Computed values

r²SCAN+rVV10 gives Sc4TeS2 (R-3m) a width of the hyperbolic range of photon energy of 0.00 eV, a chroma C* of 3, a lightness L* of 73, a redness a* of 0.00, a yellowness b* of 3 and a least plasma energy over polarisations of 1.32 eV.
DFT-r2SCAN gives Zn2MnPd2O8 (C2/m) a shear modulus of 32 GPa and a Young's modulus of 89 GPa.
r²SCAN with the gap of HSE06, with independent particles predicts that Tl3AsO4 (P63) has a film's extinction coefficient k at 365 nm of 0.00 and a film's refractive index n at 365 nm of 2.43.
r²SCAN+rVV10 gives the (100) surface of In3GaSb4 (P-43m) a surface energy of 0.51 J/m2.